Computed values

Compound; System; Method; Remark; Harmonic freq. (intensity-weighted avg.) [1/cm]
Si(001)-2×1 with adsorbed H on all spectator sites; "band of the rock of GeH3 bonded to Si (mixed with the motion of the slab's own bonds; 4 modes per cell) at the reacting site after the step Ge2H6(g) → GeH3* + GeH3* (at the two atoms of one dimer (bare Si and bare Si)), 2.4 nm² per periodic cell"; rev-vdW-DF2; the product may have lower forms; 455
a-SiO₂ (4.1 OH/nm²); band of the umbrella of CH3 bonded to N (2 modes per cell) at the reacting site after the step O-H* + O-Hf(NEtMe)3* → (O)2Hf(NEtMe)2* + HNEtMe (earlier: Hf(NEtMe)4 binds at O-H and loses NEtMe as HNEtMe), 1.5 nm² per periodic cell; rev-vdW-DF2; "such values missed their lab check in r2SCAN+rVV10; one small patch, and a learned potential made the glass; the product may have lower forms"; 1403